silanol-terminated SiO₂ (α-cristobalite, (101) face) with 4.9 single ≡Si–OH sites per nm², surface O atom (bonded to Si, and to Al of the adsorbate; 0.3 Å below the adsorbate-free surface's top heavy atom) beside the adsorbed product of the step O-AlMe2* + NH3 → O-AlMe(NH2)* + CH4 (earlier: AlMe3 monomer binds at O-H and loses Me as CH4), adsorption density 0.61 nm⁻² by r2SCAN on r2SCAN+rVV10 geometries (remark: the product may have lower forms) => ground-state QTAIM charge of O -1.63 e, Bader charge on core-ionised O, counting the hole's positive charge -0.89 e
nickel monoaluminide (Pm3̄m), [11̄1]-oriented step edge on the (110) face, unreconstructed, monatomic step, from vicinal (3 2 1̄), terrace width 5.8 Å by DFT (PBEsol) (remark: the same calculation in r2SCAN+rVV10 missed its lab check) => ledge formation energy per edge repeat unit 728 meV, ledge energy per unit length 146.9 meV/Å